Calculated properties

Calculations on KBaIrH6 (potassium barium iridium hydride) [F-43m] with r²SCAN yield a highest H NQR frequency of 0.063 MHz.
With r²SCAN, we obtain for Ra2ScTaO6 (radium scandium tantalum oxide) [Fm-3m] a highest O NQR frequency of 0.258 MHz.